Calculated properties

compound & case & functional & remark & result \\
\hline
cleavage of the Si–O bond by aqueous F⁻ in the Si(OSiH3)(OH)2-OSiH3 cluster model of SiO2 & with 6 extra explicit water molecules and 1 M etchant, via an associative route & PBE0-D3(BJ)/SMD//B3LYP-D4 & this method missed its lab check & Gibbs energy change ΔG for forming the prereaction complex from the separated reactants at 25 °C -0.4 kJ mol⁻¹; G_rel of the 1st TS (forming Si–F bond, 25 °C, zero at separated reactants) 33.6 kJ mol⁻¹; G(adduct intermediate) − G(separated reactants) at 25 °C 20.1 kJ mol⁻¹; G(TS2) − G(separated reactants) for the Si–O bond-breaking step at 25 °C 59.0 kJ mol⁻¹; G(product complex) − G(separated reactants) at 25 °C 13.7 kJ mol⁻¹ \\
silylation channel of the gas-phase TaI5 + Si2Cl6 reaction leading to Ta(SiCl3)I4 + SiCl3I & - & PW6B95-D3(BJ)//ωB97X-D3(BJ) & not checked against measurements & ΔH‡(298 K) relative to separated reactants on the singlet surface 147.5 kJ mol⁻¹ \\